Simulation summary

At the HSE level, the (100) surface of NiAl2 in Immm (4.7 Å film) (remark: doubtful: the k-mesh, or the interpolation on it, may be too coarse) shows a vacuum work function of 4.49 eV.
According to r²SCAN, a nickel atom occupying a platinum lattice site (Ni_Pt) (site 1 of 4) in monoclinic La3YPt8 in Cm, #8 (1 out of 24) has an electronic DOS in a window of about ±0.4 eV centered on the Fermi energy of 0.482 states/eV per atom.
According to HISS, the (100) facet of monoclinic SrAu3Sn2 in C2/m, #12 (8.3 Å thick) (remark: doubtful) has an electronic DOS in a window of about ±0.2 eV centered on the Fermi energy of 0.215 states/eV per atom.
According to r²SCAN, tetragonal LaPt3Sb in I4mm, #107 has a formation enthalpy of -0.88 eV/atom.
At the PET-OMat-S (machine-learned potential) level, Ca2Ni3CuSi2 in P3m1 shows a formation enthalpy of -0.48 eV/atom.
According to DFT-LDA, neutral bismuth on the antimony site (Bi_Sb) in cubic Zr6BiSb in Pm-3, #200 (32 atoms per supercell) has an electronic DOS in a window of about ±0.4 eV centered on the Fermi energy of 1.332 states/eV per atom.
According to r²SCAN, Co substituting for Cu in T′-La2CuO4 in I4/mmm (1 in 5) has an electronic DOS in a window of about ±0.4 eV centered on the Fermi energy of 0.127 states/eV per atom, a near-E_F spin polarization of -31.21 %, a total spin moment per cell of 3.141 μ_B and a largest atomic spin magnetic moment of 2.021 μ_B.
At the r²SCAN level, orthorhombic YbNi2P2 in Fmmm, #69 shows a bulk elastic modulus of 143 GPa.
According to r²SCAN, a (110) thin film of Co3Pt2Al (film thickness ca. 8 Å, Miller indices {110} in the underlying tetragonal lattice, Mn substitution at the outermost Al positions) (remark: doubtful) has an electronic DOS in a window of about ±0.2 eV centered on the Fermi energy of 0.632 states/eV per atom.
According to HSE, the (001) facet of monoclinic GdBiO4 in P21/c, #14 (7.7 Å thick) has a theoretical electronic band gap of 1.80 eV.
At the PBEsol+D3(BJ) level, neutral arsenic on the phosphorus site (As_P) (site 5 of 6) in triclinic Ga2Al2P3As in P1, #1 (32-atom cell, chemical potentials of the pure elements) (remark: doubtful: it includes the strain energy of another functional's geometry) shows an E_form of 0.24 eV.
According to GGA-PBEsol, the (10-11) facet of rhombohedral Co4Cu in R-3m, #166 (8.5 Å thick) has a vacuum work function of 4.60 eV.